DFT results

Pt3GeSi2 in #21, constrained to the Pt3PdSi2 lattice by AM05 => DOS near EF (about ±0.2 eV) 0.339 states/eV per atom
alpha-NbPd3, biaxial ε∥ = -1%, (110) plane by r2SCAN-L => DOS near EF (about ±0.2 eV) 0.502 states/eV per atom, Fermi-surface average of vF 4.411 10⁵ m/s, E_strain 3.587 meV per atom, mean in-plane stress (negative in compression) -3.679 GPa
SrZn2Y in #225 by WC => DOS near EF (about ±0.2 eV) 0.665 states/eV per atom, Fermi-surface average of vF 4.533 10⁵ m/s
Sn4ZnTe5 in #79 by r2SCAN => DOS near EF (about ±0.2 eV) 0.113 states/eV per atom, C11 49.77 GPa, C12 68.50 GPa, C13 1.80 GPa, C33 57.71 GPa, C44 -38.76 GPa
FePd2Cu in #123, ε = +1.5% along [001], all other strain components zero by optPBE-vdW => DOS near EF (about ±0.2 eV) 0.719 states/eV per atom, Fermi-surface average of vF 4.240 10⁵ m/s, spin polarization near EF -56.04 %, maximum local spin moment 3.021 Bohr magnetons, E_strain 1.618 meV per atom, σ (uniaxial, tension positive) 2.587 GPa
zeta′-Au5Sn, under 10 GPa by r2SCAN => DOS near EF (about ±0.2 eV) 0.246 states/eV per atom
LiBaTlSb2 in #119 by r2SCAN => DOS near EF (about ±0.2 eV) 0.166 states/eV per atom
HfMoSe2Te2 in #164, constrained to the HfZrSe2Te2 lattice by optB88-vdW => DOS near EF (about ±0.2 eV) 0.420 states/eV per atom